DFT results

| Formula | Symmetry | Case | Method | Work function φ [eV] |
|---|---|---|---|---|
| orthorhombic Ag$_{3}$Sb | Pmmn | (100) slab | r²SCAN | 4.35 |